Compound	Case	Method	Total magnetic moment per atom [μB/atom]
Au3Mn	slab cut parallel to the (100) plane, about 8 Å thick, with Cu for the outermost Au	hybrid DFT (HSE06)	1.14